C6H8N2O2 [P21/c] by HSE06+D3(BJ) → theoretical smallest direct gap 3.229 eV, hole mass (harmonic mean over directions) 2.577 m_e
Si1 Sn1 [P4<sub>1</sub>22, No. 91] by SG4 (remark: doubtful: the gap is so narrow that the bands may be crossed or inverted) → theoretical band gap 0.0 eV
Cu3 Li1 [Pm-3m, No. 221], in the AuCu<sub>3</sub> lattice by WC → bulk modulus 56 GPa
Kr [Im-3m] by rVV10 → theoretical band gap 6.7 eV; vs expt.: Kr (solid, Fm-3m): band gap = 11.61 eV